| Crystal | Space group | System | Functional | Result |
|---|---|---|---|---|
| NbSe2 | - | nanosheet, +1% biaxial strain in its plane | LDA | minimum optical phonon frequency ω_min at the Γ point (imaginary modes negative) 130.1 1/cm |
| SiGa | Pm-3m | - | PET-OMAD-S (machine-learned potential) | volume 16.2 A^3/atom |